DFT results

When monoclinic gallium zirconium chloride (Ga3ZrCl7) (space group Cm) is calculated with r²SCAN+rVV10, the volume is 26.9 Å^3/atom.

We ran r²SCAN+rVV10 on triclinic cesium bismuth copper bromide (CsBiCuBr6) (space group P1) and found that its volume is 33.3 Å^3/atom.

We ran r2SCAN on monoclinic cesium iridium fluoride (Cs3IrF6) (space group C2/m) and found that its volume is 21.6 Å^3/atom.

When monoclinic C10H6N2O6Re2 (space group P21/m) is calculated with r²SCAN+rVV10, the volume is 12.6 Å^3/atom.